h-BN, Si(B) center, with the pure elements as reservoirs / r2SCAN+rVV10 with HSE06 band edges (remark: not converged with the cell's size; not checked against measurements) / energy of defect formation with the Fermi level at the gap centre 2.84 eV / favoured charge state with the Fermi energy at the middle of the band gap 1 e
ζ-Nb2O5, H(O) center, on the 8f site with 2 Nb neighbours at a mean 1.94 Å, with the pure elements as reservoirs / rev-vdW-DF2 with HSE06 band edges (remark: not checked against measurements) / energy of defect formation with the Fermi level at the gap centre 3.00 eV / favoured charge state with the Fermi energy at the middle of the band gap 1 e
2H-WS2 (P63/mmc, hexagonal), Rh(W) center, with the pure elements as reservoirs / r2SCAN+rVV10 with HSE06 band edges (remark: not checked against measurements) / energy of defect formation with the Fermi level at the gap centre 3.80 eV / favoured charge state with the Fermi energy at the middle of the band gap 0.00 e
4H-SiC, B(C) center, on the 2a site with 4 Si neighbours at a mean 1.89 Å, with the pure elements as reservoirs / r2SCAN with HSE06 band edges (remark: not checked against measurements) / energy of defect formation with the Fermi level at the gap centre 1.84 eV / favoured charge state with the Fermi energy at the middle of the band gap -1 e
monoclinic ordered In0.125Al0.875N (Cm, monoclinic), P(In) center, an ordered alloy, with the pure elements as reservoirs / DFT-HSE06 (remark: not checked against measurements) / energy of defect formation with the Fermi level at the gap centre -1.48 eV / favoured charge state with the Fermi energy at the middle of the band gap 2 e / defect formation energy of the +2 charge state for EF at the valence band edge -6.03 eV / defect formation energy of the 0 charge state for EF at the valence band edge 1.86 eV
rutile TiO2 (P42/mnm), interstitial Ru, with the pure elements as reservoirs / rev-vdW-DF2 with HSE06 band edges (remark: a lower state may be missing; not checked against measurements) / energy of defect formation with the Fermi level at the gap centre 0.53 eV / favoured charge state with the Fermi energy at the middle of the band gap 2 e
cubic SrTiO3 (Pm-3m, cubic), Cl(i) center, with the pure elements as reservoirs / r2SCAN with HSE06 band edges (remark: a lower state may be missing; the guest may have taken a host atom's site; not checked against measurements) / energy of defect formation with the Fermi level at the gap centre 3.84 eV / favoured charge state with the Fermi energy at the middle of the band gap 1 e
B1 PbS, Sn(Pb) center, with the pure elements as reservoirs / r2SCAN+rVV10 with HSE06 band edges (remark: not checked against measurements) / energy of defect formation with the Fermi level at the gap centre 0.52 eV / favoured charge state with the Fermi energy at the middle of the band gap 0.00 e